Calculated properties

Calculations on a polar Pca2_1 Hf$_{0.5}$Zr$_{0.5}$O$_2$(001) slab between the Ti faces of two TiN(111) electrodes shorted together (8 cation planes thick, ordered alloy, rock-salt TiN strained to fit the film, single domain, polarization counted from cubic fluorite, with Ga in place of all the outermost cations and 1/2 O removed for each outermost cation at its top interface, polarized toward the top interface, at the interface that the polarization points away from) with r²SCAN+rVV10 (remark: not checked against measurements; an interface reacted) yield a number of contacts from film Hf to electrode Ti, normalized by interface area of 13.9 per nm², a min. contact length (film Hf to electrode Ti) of 2.95 Å and a ⟨d⟩ of Hf(film)–Ti(electrode) contacts of 3.47 Å.